Simulation summary

We ran PBEsol on the point defect Hᵢ× in ordered Si₀.₁₂₅Ge₀.₈₇₅ (space group Cmm2, #35) (biaxially strained by -1% in the (110) plane, supercell of 32 atoms, silicon-rich) and found that its formation energy is 1.51 eV. When a neutral C vacancy (site 1 of 2) in Si5C4Ge (space group Cm) (30-atom cell, from the pure elements) is calculated with r2SCAN, the formation energy is 2.59 eV. When the point defect Mg_{Hg}× (next to 4 Te) in Hg₂Mg₄Se₃Te₃ (space group P3m1, #156) (relative to the pure elements, supercell of 48 atoms) is calculated with PBE+D3(BJ) (remark: doubtful: it includes the strain energy of another functional's geometry), the formation energy is -1.50 eV. We ran PBE on the point defect V_{C}× (site 3 of 4) in HfTa₂C₃ (space group P2/m, #10) (relative to the pure elements, supercell of 24 atoms) (remark: doubtful: it includes the strain energy of another functional's geometry) and found that its formation energy is 1.22 eV.